Q: What does transition-state theory on rev-vdW-DF2//r2SCAN+rVV10 give for the reaction Si(OH)(OtBu)3 → C12H27O4Si* + H* (by O-H scission; Si(OH)(OtBu)3 = tris(tert-butoxy)(hydroxy)silane) at a full inhibitor layer of aniline (bound by aniline → C6H6N* + ½ H2; 1.9 per nm²) on bare (0001) face of ruthenium (lateral cell area 1.57 nm², under 10 Pa of gas) (remark: not checked against measurements; with estimated vibrations)?
A: The Arrhenius activation energy Ea with the adsorbed state as initial state, T = 250 °C is 0.64 eV, the log10 of the surface reaction rate constant relative to the adsorbed state, k in s⁻¹, T = 250 °C is 7.3, the log10 of the reverse rate constant in s⁻¹ at 250 °C is 7.6 and the log10 of the reactive sticking coefficient at 250 °C is -0.4.

Task: estimate the transition-state theory on r2SCAN+rVV10 result for the reaction [C4H9S]* + MoCl5 → Cl* + [C4H9S]MoCl4 at a full inhibitor layer of butanethiol (bound by BuSH + F* → C4H9S* + HF; 4.2 per nm²), less one molecule per cell, on F-terminated amorphous HfO₂ (6.7 F nm⁻²) (lateral cell area 1.19 nm², under 10 Pa of gas) (remark: not checked against measurements; from a constrained structure, not a true saddle; one patch of a glass that a learned potential made; the slab has a lower form; the top may be a constrained point on the way into the layer; with estimated vibrations).
Answer: Arrhenius activation energy Ea with the adsorbed state as initial state, T = 400 °C 0.67 eV, log10 of the frequency factor for reaction of the adsorbed molecule in s⁻¹ at 400 °C 13.2, log10 of the surface reaction rate constant relative to the adsorbed state, k in s⁻¹, T = 400 °C 8.2, log10 of the reverse rate constant in s⁻¹ at 400 °C 7.1 and log10 of the reactive sticking coefficient at 400 °C -2.9

Q: What does transition-state theory on optB88-vdW//r2SCAN+rVV10 give for the reaction O-H* + Ru(tmm)(CO)3 → O-Ru(CO)3(tmm·H)* (Ru(tmm)(CO)3 = tricarbonyl(trimethylenemethane)ruthenium) at a full inhibitor layer of (dimethylamino)dimethyl(3,3,3-trifluoropropyl)silane (bound by SiMe2(C2H4CF3)(NMe2) + H* → SiC5H10F3* + C2H7N; 2.1 per nm²) on amorphous SiO₂ with 4.1 OH per 100 Å² of surface (lateral cell area 1.45 nm², under 10 Pa of gas) (remark: not checked against measurements; from a constrained structure, not a true saddle; one patch of a glass that a learned potential made; the slab has a lower form; with estimated vibrations)?
A: The Arrhenius activation energy Ea with the adsorbed state as initial state, T = 250 °C is 1.47 eV, the log10 of the surface reaction rate constant relative to the adsorbed state, k in s⁻¹, T = 250 °C is -2.2, the log10 of the reverse rate constant in s⁻¹ at 250 °C is 5.1 and the log10(r_fwd / s⁻¹) per site at 250 °C, reverse reaction neglected is -8.6.

Task: estimate the transition-state theory on r2SCAN+rVV10 result for the reaction [CH3S]* + Mo(CO)6 → [CH3S]Mo(CO)5* + CO at a full inhibitor layer of methanethiol (bound by MeSH → CH3S* + ½ H2; 6.2 per nm²), less one molecule per cell, on TiN(100) (clean surface) (lateral cell area 1.78 nm², under 10 Pa of gas) (remark: not checked against measurements; with estimated vibrations).
Answer: Arrhenius activation energy Ea with the adsorbed state as initial state, T = 250 °C 1.39 eV, log10 of the frequency factor for reaction of the adsorbed molecule in s⁻¹ at 250 °C 10.6, log10 of the surface reaction rate constant relative to the adsorbed state, k in s⁻¹, T = 250 °C -2.7, log10 of the reverse rate constant in s⁻¹ at 250 °C 8.5 and log10 of the reactive sticking coefficient at 250 °C -16.6

Task: estimate the transition-state theory on r2SCAN+rVV10 result for the reaction [C2H5O]* + MoO2Cl2 → Cl* + [C2H5O]MoO2Cl at a full inhibitor layer of ethanol (bound by EtOH + OH* → C2H5O* + H2O; 3.4 per nm²) on amorphous MoO3 with 4.1 OH per nm² (a model of molybdenum's native oxide) (1.46 nm² cell, gas at 10 Pa) (remark: not checked against measurements; a structure isn't fully relaxed; from a constrained structure, not a true saddle; one patch of a glass that a learned potential made; with estimated vibrations).
Answer: Arrhenius activation energy Ea with the adsorbed state as initial state, T = 400 °C 0.48 eV, log10 of the frequency factor for reaction of the adsorbed molecule in s⁻¹ at 400 °C 13.2, log10 of the surface reaction rate constant relative to the adsorbed state, k in s⁻¹, T = 400 °C 9.6, log10 of the reverse rate constant in s⁻¹ at 400 °C 10.0 and log10 of the reactive sticking coefficient at 400 °C -2.4

Q: What does transition-state theory on r2SCAN+rVV10 give for the reaction [C6H6N]* + WOCl4 → Cl* + [C6H6N]WOCl3 at a full inhibitor layer of aniline (bound by aniline + OH* → C6H6N* + H2O; 4.5 per nm²), less one molecule per cell, on amorphous Al₂O₃ with 7.2 OH per 100 Å² of surface (lateral cell area 1.11 nm², under 10 Pa of gas) (remark: not checked against measurements; from a constrained structure, not a true saddle; one patch of a glass that a learned potential made; the slab has a lower form; with estimated vibrations)?
A: The Arrhenius activation energy Ea with the adsorbed state as initial state, T = 400 °C is 0.99 eV, the log10 of the frequency factor for reaction of the adsorbed molecule in s⁻¹ at 400 °C is 13.2, the log10 of the surface reaction rate constant relative to the adsorbed state, k in s⁻¹, T = 400 °C is 5.8 and the log10 of the reactive sticking coefficient at 400 °C is -6.6.

Task: estimate the transition-state theory on optB88-vdW//r2SCAN+rVV10 result for the reaction Ru(EtCp)2 → C14H17Ru* + H* (by C-H scission; Ru(EtCp)2 = bis(ethylcyclopentadienyl)ruthenium) at a full inhibitor layer of butanethiol (bound by BuSH → C4H9S* + ½ H2; 5.9 per nm²) on bare (100) face of copper (lateral cell area 1.01 nm², under 10 Pa of gas) (remark: not checked against measurements; a surface atom is drawn up, over an unknown barrier; crowded by its periodic images; from a constrained structure, not a true saddle; its electronic state is in doubt; with estimated vibrations).
Answer: Arrhenius activation energy Ea with the adsorbed state as initial state, T = 250 °C 4.11 eV and log10 of the surface reaction rate constant relative to the adsorbed state, k in s⁻¹, T = 250 °C -25.9

Task: estimate the transition-state theory on r2SCAN+rVV10 result for the reaction MoO2(acac)2 → C10H13MoO6* + H* (by C-H scission; MoO2(acac)2 = bis(acetylacetonato)dioxomolybdenum) at a full inhibitor layer of (dimethylamino)trimethylsilane (bound by SiMe3(NMe2) → SiC5H14N* + ½ H2; 2.0 per nm²), less one molecule per cell, on bare (110) face of tungsten (lateral cell area 1.48 nm², under 10 Pa of gas) (remark: not checked against measurements; with estimated vibrations).
Answer: Arrhenius activation energy Ea with the adsorbed state as initial state, T = 250 °C 0.26 eV, log10 of the frequency factor for reaction of the adsorbed molecule in s⁻¹ at 250 °C 13.1, log10 of the surface reaction rate constant relative to the adsorbed state, k in s⁻¹, T = 250 °C 10.6, log10 of the reverse rate constant in s⁻¹ at 250 °C 4.3 and log10 of the reactive sticking coefficient at 250 °C 0.0